{"formula": "Sc3PdGaSn", "sg": "I4/mmm, no. 139", "xc": "OFR2", "mean density of states in a window of roughly ±0.4 eV centred on E_F [states/eV per atom]": 0.752}
{"formula": "Ru3CuAl4", "sg": "Pmmm", "case": "neutral Al-on-Ru antisite (8-fold site), 32-atom cell", "xc": "HSE06", "mean density of states in a window of roughly ±0.4 eV centred on E_F [states/eV per atom]": 0.240}
{"formula": "Ta8Mo", "sg": "I4/mmm, no. 139", "xc": "r2SCAN+SOC", "mean density of states in a window of roughly ±0.4 eV centred on E_F [states/eV per atom]": 1.231}
{"formula": "Y3NiCu2Al3", "sg": "P31m", "case": "neutral Cu interstitial, 27-atom cell", "xc": "r2SCAN+SOC", "mean density of states in a window of roughly ±0.4 eV centred on E_F [states/eV per atom]": 0.584}